Simulation summary

- elemental silicon-I, technetium substitutional, charge 0, spin 1/2, about D2d symmetry, nucleus: Tc with 4 Si at 2.37 Å, part of the defect and with the most spin: PBEsol on HSE06 geometries (remark: not checked against measurements; another electronic state than HSE06's; not a gapped ground state in this method) quadrupole coupling eQVzz/h of ⁹⁹Tc -0.41 MHz